Calculated properties

transition-state theory on ωB97M-V//r2SCAN+rVV10 predicts that the reaction MeSH → SMe* + H* (by S-H scission, opening one of the surface's Si-O bonds; MeSH = methanethiol) on methylated amorphous SiO2 (a model of SiOCH), with 2.8 Si-CH3 and 1.4 OH per nm² (1.45 nm² cell, gas at 10 Pa) (remark: r2SCAN+rVV10 missed its lab check on sticking probabilities; one patch of a glass that a learned potential made; the product can fall back, so it assumes a further step that takes 1 s; the slab may have a lower form) has a log10(r_net / s⁻¹) per site at 150 °C, competing reactions neglected of -12.8, a log10(r_net / s⁻¹) per site at 250 °C, competing reactions neglected of -11.8, a log10(r_net / s⁻¹) per site at 350 °C, competing reactions neglected of -11.9 and a log10(r_net / s⁻¹) per site at 450 °C, competing reactions neglected of -12.1.

r²SCAN gives an In atom (neighbours O at 2.00, 2.06, 2.17, 2.18 and 2.24 Å; nearest metal Zn at 3.09 Å; 4.73 Å from the defect) at an O vacancy holding two H (charge +1; as H2; the missing O was bonded to 2 In and 1 Ga; nearest metals In at 2.1 Å, Ga at 2.3 Å, In at 3.0 Å, Ga at 3.7 Å and Ga at 3.8 Å) in amorphous InGaZnO₄ (remark: not checked against measurements; a learned potential made the glass; it may ionize in a larger cell; this method's Ga and In couplings were 30 to 70% too small in two measured radicals; the isotropic part lacks core polarization; this form is never the stable one in HSE06) a ¹¹⁵In Fermi contact hyperfine coupling of 174 MHz, a principal ¹¹⁵In hyperfine coupling constant of least magnitude of 173 MHz, a ¹¹⁵In A-tensor principal value (middle by absolute value) of 174 MHz and a principal ¹¹⁵In hyperfine coupling constant of greatest magnitude of 176 MHz.

RPBE//rev-vdW-DF2 predicts that the reaction SiHF3* → SiF3* + H* on Si-terminated C54-TiSi2(111) (remark: a pose with a barely broken bond is lower; DFT didn't follow the whole path) has an activation energy (Ea) relative to the adsorbed reactant state of 0.58 eV.

GGA-PBEsol predicts that wurtzite AlN with Ca on 16.7% of the cation sites and Sn on 16.7% of the cation sites (stress-free, one quasi-random Al32Ca8Sn8N48 cell) (remark: not checked against measurements) has a lattice constant a of 3.281 angstrom and a c lattice parameter of 5.228 angstrom.

ωB97M-V//PBE0-D3(BJ) predicts that the gas-phase reaction TaF4(NEt2) → TaHF4 + EtN=CHMe (remark: not checked against measurements) has a ΔH_rxn at 298 K of 196.0 kJ mol⁻¹, a Gibbs free energy of reaction at 298 K and 1 bar of 141 kJ mol⁻¹, a Gibbs free energy of reaction at 500 K and 1 bar of 101 kJ mol⁻¹ and a Gibbs free energy of reaction at 700 K and 1 bar of 61 kJ mol⁻¹.

HSE06 ΔSCF on r2SCAN geometries gives a tantalum-for-aluminum substitution (TaAl) in 2H-aluminum nitride (charge +2, atom: Al with 4 N at 1.85 to 1.96 Å, 3.1 Å from the defect) (remark: such values missed their lab check, which had only other elements) an Al 2p core-level shift relative to the perfect crystal of 1.14 eV.

DD-r2SCAN predicts that a carbon–hydrogen defect pair (Cᵢ–Hᵢ) in diamond cubic silicon (Fd3̄m, #227) (spin magnetic moments of 0 and 1 μB in charge states +1 and 0, respectively) (remark: such barriers missed their lab check, and real ones can be far lower) has a classical barrier for hole capture at charge state 0 (configuration-coordinate diagram) of 0.38 eV.

rev-vdW-DF2 predicts that the reaction Ru(chd)* + O* → Ru* + cyclo[CH(O)CH2CH2CHCHCH]* on Ru(0001) (chd: 1,3-cyclohexadiene) has a TS Ru···C distance (bond cleavage) of 3.98 angstrom, a dTS(C-O), forming bond of 1.93 angstrom, a magnitude of the TS imaginary frequency with the slab atoms held fixed of 358 1/cm, a net adsorbate charge at the transition state from Bader analysis of -0.94 e and a ZPVE correction to the forward barrier height of -0.12 eV.

PBE0-D3(BJ)/SMD//B3LYP-D4 predicts that the reaction H₂O₂ + Al(OH)₂(OAlF(OH)(H₂O))(H₂O) → AlF(OH)(OOH)(H₂O) + Al(OH)₃(H₂O) in water (in pure water, 1 M undissociated molecules, continuum solvation only) (remark: checked against only a few measurements) has a reaction free energy at 25 °C of 61.0 kJ mol⁻¹.

r2SCAN-D4//ωB97X-D3(BJ) predicts that the gas-phase dissociation CH2FO → HCOF + H (parent molecule: fluoromethoxy radical) (remark: not checked against measurements) has a BDE at 0 K of 0.60 eV.

RPBE//r2SCAN+rVV10 gives the removal of one surface atom as CuF(g) on initially bare Cu(110), after adsorbing 11.2 F per nm² (0.72 nm² cell) (remark: not checked against measurements; a rebuilt layer, which a real surface needn't reach; an upper bound) an E_removal (easiest site found, any ligands from the surface) of 2.09 eV.

harmonic transition-state theory on r2SCAN+rVV10//rev-vdW-DF2 gives the decomposition TiCl₄* → TiCl₃* + Cl* over Al-terminated γ-TiAl(110) (remark: the same calculation in rev-vdW-DF2 missed its lab check on barriers; the slab's lower magnetic state isn't used) a log10 k_fwd (s⁻¹) at 200 °C of 6.4, a log10 k_fwd (s⁻¹) at 300 °C of 7.7, a log10 k_fwd (s⁻¹) at 400 °C of 8.5 and a log₁₀ of the surface reaction probability per collision from the gas phase at 300 °C of 0.0.